Crystal	Symmetry	Case	Method	Lattice constant a [Å]	Lattice constant c [Å]	Density [g/cm³]	Mean distance to the nearest neighbour [Å]	Shortest distance from Se to its first shell of neighbours [Å]	Longest distance from Se to its first shell of neighbours [Å]
In4Ga4SSe7	P3m1, no. 156	under 8 GPa pressure	PBE+D3(BJ)	3.709	30.15	6.117	2.477	2.432	2.568